Computed values

With DFT-PBEsol, we obtain for WMo2Ge6 (space group Fmmm) a formation energy of -0.17 eV atom⁻¹.

Calculations on ordered Hf0.75Zr0.25Se1.25Te0.75 (space group Cm) with HSE06+D3(BJ) yield a formation energy of -1.32 eV atom⁻¹.

Calculations on CaMg3Nb2N6 (space group P1) with TPSS yield a formation energy of -1.08 eV atom⁻¹.

Calculations on tetragonal strontium molybdate with hybrid DFT (HSE06) yield a formation energy of -2.62 eV atom⁻¹. As measured, SrMoO4 (I41/a) has a formation enthalpy of -370 kcal/mol (298 K).

Calculations on Rh3BSn (space group I4/mcm) with r²SCAN+SOC (remark: doubtful: it includes the strain energy of another functional's geometry) yield a formation energy of -0.44 eV atom⁻¹.

Calculations on Ni4Cu4Zn (space group I4/mmm) with DFT (r2SCAN) yield a formation energy of -0.01 eV atom⁻¹.

Calculations on La4YSe5 (space group I4/m) with DFT-PBEsol yield a formation energy of -1.99 eV atom⁻¹.

With SevenNet-0 (machine-learned potential), we obtain for Y4Al3FeI4 (space group Cm) (remark: doubtful: it includes the strain energy of another functional's geometry) a formation energy of -0.94 eV atom⁻¹.

Calculations on TaCr2S6 (space group P-31m) with DFT (r2SCAN) (remark: doubtful: it includes the strain energy of another functional's geometry) yield a formation energy of -0.96 eV atom⁻¹.

Calculations on MgW4Ir5 (space group P4/mmm) with hybrid DFT (HSE06) (remark: doubtful: it includes the strain energy of another functional's geometry) yield a formation energy of -0.34 eV atom⁻¹.

With DFT-PBEsol, we obtain for MgCdZnSe3 (space group P63mc) a formation energy of -0.79 eV atom⁻¹.

With hybrid DFT (HSE06), we obtain for Cs2AgF4 (space group I4/mmm) (remark: doubtful: it includes the strain energy of another functional's geometry) a formation energy of -2.05 eV atom⁻¹.